DFT results

- Al$_3$Nb (I4/mmm), magnesium on the aluminum site (Mg$_{\mathrm{Al}}$), Al 2b site, D0_22 structure: r²SCAN + defect scattering theory (remark: not checked against measurements; only the initial slope, as a whole at.% may add far less; may not be converged with the cell's size) Δρ$_0$,avg/c in the dilute limit 16.1 μΩ cm per at.%, a-axis residual resistivity per atomic percent in the dilute limit 15.8 μΩ cm per at.%, residual resistivity increase per at.% of defects along [001], dilute limit 16.6 μΩ cm per at.%
- unmodified copper (111), ordered monolayer of the carboxylic acid C12H24O2 (R-COOH → RCOO* + ½ H2, R = undecyl): optB88-vdW on rev-vdW-DF2 geometries (remark: not checked against measurements; a small difference, which magnifies errors) differential reaction energy per molecule from 3.64 to 4.55 molecules/nm² (negative = favorable) -2.3 eV, differential reaction energy per molecule from 4.55 to 5.21 molecules/nm² (negative = favorable) -1.9 eV
- GaAs (F-43m), substitutional Mn on the Ga site at the Ga-core 30° Shockley partial, Burgers vector 1/6⟨112⟩, line along ⟨110⟩, glide plane (111), core structure: glide set, with its core atoms paired along the line, one defect per 16.0 Å of line: r2SCAN meta-GGA (remark: not checked against measurements) 0/-1 charge-state transition energy in the bulk crystal, away from the dislocation, referenced to the bulk valence band edge 0.11 eV
- Cl atom transfer from adsorbed AlClF$_2$ to the Al-terminated Al$_3$Ti(110) surface, leaving AlF$_2$*: harmonic transition-state theory on rev-vdW-DF2 (remark: this method missed its lab check on barriers) log10(k$_1$/s⁻¹), forward step, T = 200 °C 8.4, log10(k$_1$/s⁻¹), forward step, T = 300 °C 9.2, log10(k$_1$/s⁻¹), forward step, T = 400 °C 9.7, log10 of the reverse rate constant in s⁻¹ at 300 °C, per site at unit coverages 12.2, common logarithm of the reaction probability per molecule striking the surface from the gas at 300 °C 0.0
- amorphous multicomponent oxide with In, Ga and Zn cations in a mole ratio of 2:1:1, O atom (of a hydroxyl; neighbours In at 2.27 Å (which has 6 O), In at 2.27 Å (5 O), In at 2.40 Å (5 O); H at 0.987 Å; 0.99 Å from the defect) at an O vacancy holding two H (charge +2; as one H on metal and a hydroxyl; the missing O was bonded to 3 In; nearest metals In at 1.9 Å, In at 2.1 Å, In at 2.3 Å, In at 3.1 Å and Ga at 3.3 Å): r2SCAN meta-GGA (remark: such values missed their lab check; a learned potential made the glass; the sign means little, as η is near 1) NQCC C_Q for ¹⁷O -4.84 MHz, electric field gradient asymmetry parameter 0.89
- gaseous GeH2(GeH3), name: (germyl)dihydridogermanium: ωB97M-V without VV10//ωB97X-D3(BJ) μ 0.17 D
- splitting of CHNH* into co-products CH* and NH* on the (10-15) face of ruthenium: rev-vdW-DF2 d(C–N) at the transition state for the bond being cleaved 1.99 Å, abs(ν$_{imag}$) at the TS, rigid slab 544 cm-1, net Bader charge of the adsorbate at the transition state -0.94 e, ZPE(TS) − ZPE(reactant state) -0.07 eV
- splitting of the silicon–bromine bond of SiH$_2$(SiH$_3$)–Br (a cluster mimicking silicon etched with a halogen) by solvent water with assistance from HF, 3 additional explicit water molecules, 1 M etchant, associative mechanism: B3LYP-D4/C-PCM (remark: this method missed its lab check; rough, as its top isn't a saddle) ΔG at 25 °C from the lower to the upper of the two points defining the ωB97M-V barrier 34.9 kJ mol⁻¹
- pseudomorphic Mo on Rh(110), 3 monolayers: r²SCAN+rVV10 (remark: the slab's magnetism may be an artefact) work function 4.10 eV, shortest bond from the contact layer to a substrate Rh atom 2.62 Å, QTAIM (Bader) charge per atom of the first layer 0.56 e, layer-resolved Hirshfeld spin moment per atom of the top layer, absolute value 0.12 Bohr magnetons, top-layer d-band centroid relative to the Fermi energy -0.09 eV
- SiCl$_4$ surface species on C54-TiSi$_2$(131) with Si and Ti in the outermost layer (axis lengths a < b < c): detailed balance with unit sticking on r²SCAN+rVV10//rev-vdW-DF2 (remark: the same calculation in rev-vdW-DF2 missed its lab check on binding energies) log10 k$_{des}$ (s⁻¹) at 200 °C 7.6, log10 k$_{des}$ (s⁻¹) at 300 °C 9.0, log10 k$_{des}$ (s⁻¹) at 400 °C 9.9
- gas-phase ion-pair formation e⁻ + InHMe2 → InMe2⁺ + H⁻ + e⁻: CCSD(T)//ωB97X-D3(BJ) (remark: not checked against measurements) thermochemical threshold at 0 K 8.15 eV
- bare W(110) slab, reaction Hf(NMe2)4 → C8H23HfN4* + H* (by C-H scission; Hf(NMe2)4 = tetrakis(dimethylamido)hafnium) at a full inhibitor layer of 1,2-ethanedithiol (bound by ethanedithiol → C2H4* + 2 S* + H2; 2.0 per nm²), A = 1.48 nm² per cell: r²SCAN+rVV10 (remark: the inhibitors move aside, over an unknown barrier) reacting C···H separation at the transition state 1.88 Å, reacting H···W separation at the transition state 1.78 Å, reacting C···W separation at the transition state 3.42 Å